Calculated properties

erbium pyrogermanate [P4_12_12, #92], H_i defect by DFT-HSE06 (remark: 4f levels left out) => transition level ε(+1/-1) measured from the VBM 4.39 eV, transition level ε(+1/-1) measured down from the CBM 1.38 eV
Hf2TiS6 [C2/m, #12], N_S defect, crystallographic site 4i, (x, y, z) = (0.03, 0, 0.29) by r2SCAN+rVV10 with HSE06 band edges => transition level ε(0/-1) measured from the VBM 0.01 eV, transition level ε(0/-1) measured down from the CBM 1.30 eV
α-Y2TiO5, Mg_Y defect, Wyck. 4c, x/a = 0.12, y/b = 0.25, z/c = 0.22 by DD-RSH-CAM => transition level ε(0/-1) measured from the VBM 2.06 eV, transition level ε(0/-1) measured down from the CBM 4.85 eV
La4Zr3O12 [P1, #1], Mg_La defect, Wyckoff site 1a, x = 0.56, y = 0.09, z = 0.26 by r2SCAN with HSE06 band edges (remark: further charges may be stable) => transition level ε(+2/-1) measured from the VBM 0.99 eV, transition level ε(+2/-1) measured down from the CBM 4.48 eV
strontium dialuminate [C2/c, #15], V_O defect, Wyck. 4e, frac. coords [0, 0.47, 0.25] by DD-RSH-CAM (remark: further charges may be stable) => transition level ε(+2/0) measured from the VBM 4.97 eV, transition level ε(+2/0) measured down from the CBM 3.08 eV
polar orthorhombic zirconia, V_O defect, Wyckoff site 4a, x = 0.13, y = 0.43, z = 0.36 by r2SCAN with HSE06 band edges (remark: further charges may be stable) => transition level ε(-1/-2) measured from the VBM 4.91 eV, transition level ε(-1/-2) measured down from the CBM 0.59 eV
barium telluride [P6_3/mmc, #194], Sb_Te defect by DFT-HSE06 => transition level ε(+1/0) measured from the VBM 0.48 eV, transition level ε(+1/0) measured down from the CBM 1.53 eV, transition level ε(0/-1) measured from the VBM 0.83 eV, transition level ε(0/-1) measured down from the CBM 1.18 eV
CaCuSF [P4/nmm, #129], V_S defect by DFT-HSE06 => transition level ε(-1/-2) measured from the VBM 2.83 eV, transition level ε(-1/-2) measured down from the CBM 0.06 eV
C6H3Cl2OTl [P2_1/c, #14], F_O defect by DFT-HSE06 => transition level ε(+1/-1) measured from the VBM 1.99 eV, transition level ε(+1/-1) measured down from the CBM 1.79 eV
LaTa3O9 [Pnma, #62], Mn_Ta defect, Wyckoff site 4a, x = 0, y = 0, z = 0 by DFT-HSE06 (remark: further charges may be stable) => transition level ε(0/-1) measured from the VBM 0.19 eV, transition level ε(0/-1) measured down from the CBM 4.10 eV, transition level ε(-1/-2) measured from the VBM 2.18 eV, transition level ε(-1/-2) measured down from the CBM 2.11 eV, transition level ε(-2/-3) measured from the VBM 3.33 eV, transition level ε(-2/-3) measured down from the CBM 0.96 eV
InGaS3 [Cmc21], N on S's site, site 4a at 0 0.28 0.24 by r2SCAN+rVV10 with HSE06 band edges => transition level ε(0/-1) measured from the VBM 0.81 eV, transition level ε(0/-1) measured down from the CBM 1.96 eV
AgGaP2Se6 [P-31c, #163], V_Ga defect by DD-RSH-CAM (remark: further charges may be stable) => transition level ε(-1/-2) measured from the VBM 1.00 eV, transition level ε(-1/-2) measured down from the CBM 0.64 eV, transition level ε(-2/-3) measured from the VBM 1.42 eV, transition level ε(-2/-3) measured down from the CBM 0.23 eV